First-principles data

[optB88-vdW] Y2Pt3NiGe4 (space group C222), La substituting for Y, 1 in 6 (remark: doubtful: the cell isn't fully relaxed): substitutional energy = -0.25 eV